First-principles data

With r²SCAN on r²SCAN+rVV10 geometries, we obtain for a surface Pt atom (bonded to H and 9 Pt, and to Si of the adsorbate; 0.1 Å above the adsorbate-free surface's top heavy atom; one of 2 alike) beside reacted SiH4 (split into SiH (on Pt) and 3 × H (on Pt)) on Pt(111) (clean surface) (adsorbed at a surface density of 0.94 × 10¹⁴ per cm²) (remark: other products may be lower) a Bader charge of Pt (ground state) of -0.43 e and a Bader charge of Pt (with the core hole, counting its charge) of -0.28 e. With r2SCAN meta-GGA, we obtain for Pt on Ta's site in Ta5N6 (P63/mcm) (the lowest of the inequivalent sites) a Bader charge of Pt of 0.04 e, a magnetic moment of Pt of 0 μB, a relaxation volume of 10.3 Å³ and a shortest Pt-N distance of 1.93 Å.